First-principles data

When NdPdGe2 [Cmcm, No. 63] is calculated with r2SCAN, the TCR at 300 K is 0.35 % per K, the ρ(77 K) is 6.0 μΩ-cm, the 8 nm wire resistivity at 300 K along the best of three axes is 39 μΩ-cm, the current-weighted electron mean free path at 300 K is 5.9 nm, the Drude scattering time τ at 300 K is 7.6 fs and the κe (Wiedemann–Franz, 300 K) is 24 W/m·K.
When La2Y2Rh3 [I2_13, No. 199] is calculated with r2SCAN, the TCR at 300 K is 0.34 % per K, the ρ(77 K) is 30 μΩ-cm, the 8 nm wire resistivity at 300 K along the best of three axes is 160 μΩ-cm, the current-weighted electron mean free path at 300 K is 2.3 nm, the Drude scattering time τ at 300 K is 6.3 fs and the κe (Wiedemann–Franz, 300 K) is 5.6 W/m·K.
When D022 TaAl3 is calculated with r2SCAN, the TCR at 300 K is 0.42 % per K, the ρ(77 K) is 2.0 μΩ-cm, the 8 nm wire resistivity at 300 K along the best of three axes is 79 μΩ-cm, the current-weighted electron mean free path at 300 K is 33 nm, the Drude scattering time τ at 300 K is 53 fs and the κe (Wiedemann–Franz, 300 K) is 30 W/m·K.
When Au3TiTe4 [P-43m] is calculated with r2SCAN, the TCR at 300 K is 0.34 % per K, the ρ(77 K) is 33 μΩ-cm, the 8 nm wire resistivity at 300 K along the best of three axes is 180 μΩ-cm, the current-weighted electron mean free path at 300 K is 2.1 nm, the Drude scattering time τ at 300 K is 5.4 fs and the κe (Wiedemann–Franz, 300 K) is 5.0 W/m·K.
When TiTaN [P3m1, No. 156] is calculated with PBEsol + spin-orbit coupling, the TCR at 300 K is 0.43 % per K, the ρ(77 K) is 2.2 μΩ-cm, the 8 nm wire resistivity at 300 K along the best of three axes is 41 μΩ-cm, the current-weighted electron mean free path at 300 K is 12 nm, the Drude scattering time τ at 300 K is 24 fs and the κe (Wiedemann–Franz, 300 K) is 32 W/m·K.
When Ba2ZnGa4Al3 [P-4m2, No. 115] is calculated with r2SCAN, the TCR at 300 K is 0.36 % per K, the ρ(77 K) is 5.1 μΩ-cm, the 8 nm wire resistivity at 300 K along the best of three axes is 51 μΩ-cm, the current-weighted electron mean free path at 300 K is 8.4 nm, the Drude scattering time τ at 300 K is 11 fs and the κe (Wiedemann–Franz, 300 K) is 25 W/m·K.
We ran r2SCAN on Li2AgSn2 [I41/amd] and found that its TCR at 300 K is 0.36 % per K, its ρ(77 K) is 2.7 μΩ-cm, its 8 nm wire resistivity at 300 K along the best of three axes is 41 μΩ-cm, its current-weighted electron mean free path at 300 K is 15 nm, its Drude scattering time τ at 300 K is 15 fs and its κe (Wiedemann–Franz, 300 K) is 46 W/m·K.
When Ti6CN [P-31c, No. 163] is calculated with r2SCAN, the TCR at 300 K is 0.40 % per K, the ρ(77 K) is 28 μΩ-cm, the 8 nm wire resistivity at 300 K along the best of three axes is 260 μΩ-cm, the current-weighted electron mean free path at 300 K is 1.2 nm, the Drude scattering time τ at 300 K is 6.3 fs and the κe (Wiedemann–Franz, 300 K) is 3.0 W/m·K.
When 1T-RhTe2 [P-3m1, No. 164] is calculated with r2SCAN, the TCR at 300 K is 0.35 % per K, the ρ(77 K) is 7.6 μΩ-cm, the 8 nm wire resistivity at 300 K along the best of three axes is 46 μΩ-cm, the current-weighted electron mean free path at 300 K is 4.2 nm, the Drude scattering time τ at 300 K is 5.2 fs and the κe (Wiedemann–Franz, 300 K) is 20 W/m·K.
When La2RhIrB2N2 [P-4m2, No. 115] is calculated with PBEsol + spin-orbit coupling, the TCR at 300 K is 0.43 % per K, the ρ(77 K) is 2.5 μΩ-cm, the 8 nm wire resistivity at 300 K along the best of three axes is 53 μΩ-cm, the current-weighted electron mean free path at 300 K is 12 nm, the Drude scattering time τ at 300 K is 18 fs and the κe (Wiedemann–Franz, 300 K) is 32 W/m·K.
When Zr4Zn2O [C2/m, No. 12] is calculated with r2SCAN, the TCR at 300 K is 0.36 % per K, the ρ(77 K) is 14 μΩ-cm, the 8 nm wire resistivity at 300 K along the best of three axes is 55 μΩ-cm, the current-weighted electron mean free path at 300 K is 1.8 nm, the Drude scattering time τ at 300 K is 4.4 fs and the κe (Wiedemann–Franz, 300 K) is 8.7 W/m·K.
We ran r2SCAN on Rh5Ga6 [Immm, No. 71] and found that its TCR at 300 K is 0.36 % per K, its ρ(77 K) is 3.1 μΩ-cm, its 8 nm wire resistivity at 300 K along the best of three axes is 21 μΩ-cm, its current-weighted electron mean free path at 300 K is 11 nm, its Drude scattering time τ at 300 K is 15 fs and its κe (Wiedemann–Franz, 300 K) is 40 W/m·K.